Simulation summary

Formula & Space group & observed & Functional & Result \\
\hline
hexagonal HfTi2O3 & P-6 & - & r²SCAN+U & density 7.90 g/cm³; energy above competing phases 157 meV/atom \\
monoclinic MgNiP2O7 & C2 & - & r²SCAN+U & density 3.60 g/cm³; energy above competing phases 21 meV/atom \\
CdAs2 & P41212 & CdAs2 (I4122): density = 5.8 g/cm³ (directly measured) & r²SCAN+rVV10 & density 5.38 g/cm³; energy above competing phases 22 meV/atom; cohesive energy 2.59 eV/atom \\
tetragonal FeAl & P4/mmm & FeAl (Pm-3m): density = 5.56 g/cm³ & DFT-r2SCAN & density 5.38 g/cm³; energy above competing phases -11 meV/atom; cohesive energy 4.38 eV/atom; states at Fermi level 0.23 per eV per atom \\
orthorhombic Sn3SbTe2 & Immm & - & r²SCAN+rVV10 & density 6.70 g/cm³; energy above competing phases 23 meV/atom; cohesive energy 3.20 eV/atom; states at Fermi level 0.42 per eV per atom \\
tetragonal ScTe4 & P4/mcc & - & r²SCAN+rVV10 & density 5.91 g/cm³; energy above competing phases 67 meV/atom; cohesive energy 3.50 eV/atom; states at Fermi level 0.36 per eV per atom \\
L12 HfPt3 & - & - & DFT-r2SCAN & density 19.72 g/cm³; energy above competing phases -143 meV/atom; cohesive energy 7.00 eV/atom; states at Fermi level 0.05 per eV per atom \\
Ti3N7 & I4/mmm & - & DFT-r2SCAN & density 3.45 g/cm³; cohesive energy 5.81 eV/atom; states at Fermi level 0.404 per eV per atom \\
hexagonal CoMoN2 & P63/mmc & - & DFT-r2SCAN & density 7.96 g/cm³; energy above competing phases -24 meV/atom; cohesive energy 5.34 eV/atom \\
monoclinic Rb6PdGe4Cl24 & C2/m & - & r²SCAN+rVV10 & density 2.91 g/cm³; energy above competing phases 30 meV/atom; cohesive energy 3.15 eV/atom \\
Fe3Si & Fm-3m & density = 7.23 g/cm³ (cubic) & DFT-r2SCAN & density 7.31 g/cm³; energy above competing phases 15 meV/atom; cohesive energy 4.87 eV/atom; states at Fermi level 0.69 per eV per atom \\
orthorhombic Cu3VSeS3 & Pmn21 & - & r²SCAN+rVV10 & density 4.75 g/cm³; energy above competing phases 94 meV/atom; cohesive energy 4.23 eV/atom \\
monoclinic Sr2AuO3 & C2/m & - & r²SCAN+rVV10 & density 7.29 g/cm³; energy above competing phases 73 meV/atom; cohesive energy 4.83 eV/atom \\
tetragonal Na4Fe3Ge3O12(O3) & P-4 & - & r²SCAN+U & density 3.04 g/cm³; energy above competing phases 42 meV/atom \\
triclinic ordered Sr0.125Ca0.875SbS2F & P1 & - & r²SCAN+rVV10 & density 3.93 g/cm³; energy above competing phases 2 meV/atom; cohesive energy 4.36 eV/atom \\
KBaAs & F-43m & - & r²SCAN+rVV10 & density 3.58 g/cm³; energy above competing phases 44 meV/atom; cohesive energy 3.04 eV/atom \\
orthorhombic Li2CN2 & Pnnm & Li2CN2 (tetragonal, I4/mmm): density = 1.51 g/cm³ & r²SCAN+rVV10 & density 1.75 g/cm³; cohesive energy 4.85 eV/atom \\
Rb2PdGe2S6 & Immm & - & rev-vdW-DF2 & density 3.25 g/cm³; energy above competing phases 99 meV/atom \\
rhombohedral VCr2MnAl & R3m & - & DFT-r2SCAN & density 5.95 g/cm³; energy above competing phases 1 meV/atom; cohesive energy 3.92 eV/atom \\
cubic Zn3BeSe4 & P-43m & - & DFT-r2SCAN & density 5.09 g/cm³; energy above competing phases 17 meV/atom; cohesive energy 3.15 eV/atom \\
Ba4Zr(PO4)4 & R-3m & - & DFT-r2SCAN & density 4.62 g/cm³; energy above competing phases 32 meV/atom; cohesive energy 6.00 eV/atom \\
monoclinic KGaTe2 & Cc & - & r²SCAN+rVV10 & density 4.33 g/cm³; cohesive energy 3.07 eV/atom \\
Hg4Se3S & Pmn21 & - & r²SCAN+rVV10 & density 7.91 g/cm³; energy above competing phases 34 meV/atom; cohesive energy 1.99 eV/atom; states at Fermi level 0.01 per eV per atom \\
Ag2GeO3 & P-1 & - & DFT-r2SCAN & density 6.89 g/cm³; energy above competing phases 54 meV/atom; cohesive energy 3.96 eV/atom \\